Simulation summary

According to r2SCAN+rVV10, RbAuBr$_{2}$Cl (No. 12) has a bulk modulus of 20 GPa.
According to r2SCAN meta-GGA, Fe$_{2}$CoPt (No. 123) has a bulk modulus of 206 GPa.
According to r2SCAN meta-GGA, MgHfBi (No. 129) has a bulk modulus of 70 GPa.
According to r2SCAN+U+rVV10, KTi2Cl6 (C2/m) has a bulk modulus of 23 GPa.